{"compound": "cubic YPtSb (yttrium platinum antimonide)", "space_group": "F-43m, No. 216", "method": "SevenNet-0 (machine-learned potential)", "wavenumber of the lowest-lying optical phonon at the Brillouin zone centre (negative if imaginary) [cm⁻¹]": 112.9}
{"compound": "Th2Ga", "space_group": "I4/mcm", "method": "PET-MAD-S 1.6 (machine-learned potential)", "wavenumber of the lowest-lying optical phonon at the Brillouin zone centre (negative if imaginary) [cm⁻¹]": 63.36}
{"compound": "trigonal NiZnGa2", "space_group": "P-3m1, No. 164", "system": "pressurized to 6 GPa", "method": "PET-MAD-S 1.6 (machine-learned potential)", "wavenumber of the lowest-lying optical phonon at the Brillouin zone centre (negative if imaginary) [cm⁻¹]": 132.4}
{"compound": "Cd4SSeTe2", "space_group": "Pm", "system": "-3% biaxial strain in the (001) plane", "method": "PBEsol", "wavenumber of the lowest-lying optical phonon at the Brillouin zone centre (negative if imaginary) [cm⁻¹]": 12.85}
{"compound": "trigonal ordered In0.5Ga0.5As0.5Sb0.5", "space_group": "P3m1, No. 156", "method": "PBE", "wavenumber of the lowest-lying optical phonon at the Brillouin zone centre (negative if imaginary) [cm⁻¹]": 39.64}
{"compound": "trigonal KTlI2", "space_group": "P-3m1, No. 164", "method": "PBEsol", "wavenumber of the lowest-lying optical phonon at the Brillouin zone centre (negative if imaginary) [cm⁻¹]": 41.40}
{"compound": "rhombohedral GaBP2", "space_group": "R3m, No. 160", "method": "PBEsol", "wavenumber of the lowest-lying optical phonon at the Brillouin zone centre (negative if imaginary) [cm⁻¹]": 124.0}
{"compound": "tetragonal LaYAl2O6", "space_group": "P4/mmm, No. 123", "method": "MACE-MPA-0 (machine-learned potential)", "wavenumber of the lowest-lying optical phonon at the Brillouin zone centre (negative if imaginary) [cm⁻¹]": -62.86}
{"compound": "orthorhombic SiC (silicon carbide)", "space_group": "Pnnm, No. 58", "method": "GFN1-xTB (tight binding)", "wavenumber of the lowest-lying optical phonon at the Brillouin zone centre (negative if imaginary) [cm⁻¹]": 198.6}
{"compound": "hexagonal AgYO2", "space_group": "P63/mmc, No. 194", "system": "(11-20) biaxial strain, ε_∥ = -1.5%, ε_⊥ = 0", "method": "PBEsol", "wavenumber of the lowest-lying optical phonon at the Brillouin zone centre (negative if imaginary) [cm⁻¹]": 16.54, "direction-averaged optical dielectric constant": 5.200, "n_avg (long-wavelength limit, mean over directions)": 2.280}
{"compound": "Na2O", "space_group": "Pn-3m", "system": "on the lattice of Ag2O", "method": "PBEsol", "wavenumber of the lowest-lying optical phonon at the Brillouin zone centre (negative if imaginary) [cm⁻¹]": -152.2}
{"compound": "orthorhombic ordered Hg0.5Cd0.5S0.5Se0.5", "space_group": "Pmm2, No. 25", "method": "SevenNet-0 (machine-learned potential)", "wavenumber of the lowest-lying optical phonon at the Brillouin zone centre (negative if imaginary) [cm⁻¹]": 27.63}
{"compound": "SiGe2C", "space_group": "P-4m2", "system": "+1.5% uniaxial strain along [100]", "method": "PBEsol", "wavenumber of the lowest-lying optical phonon at the Brillouin zone centre (negative if imaginary) [cm⁻¹]": 118.6}
{"compound": "half-Heusler MgCuSb", "method": "PBEsol", "wavenumber of the lowest-lying optical phonon at the Brillouin zone centre (negative if imaginary) [cm⁻¹]": 165.5}
{"compound": "CdZn3SSe3", "space_group": "R3m", "method": "LDA", "wavenumber of the lowest-lying optical phonon at the Brillouin zone centre (negative if imaginary) [cm⁻¹]": 56.60}
{"compound": "tetragonal perovskite PbVO3", "method": "PBEsol", "wavenumber of the lowest-lying optical phonon at the Brillouin zone centre (negative if imaginary) [cm⁻¹]": 126.2}